DFT results

formula; case; theory; shortest bond from adsorbate B to surface N [Å]; shortest hydrogen bond (N-H···Cl, from the surface's H to the acceptor) [Å]; largest change in B-Cl bond length on adsorption [Å]
BCl3 adsorbed on GaN(10-10), with one NH2 on each top Ga and one H on each top N; coverage 1.01 per nm², intact; r2SCAN+rVV10; 1.57; 2.41; 0.137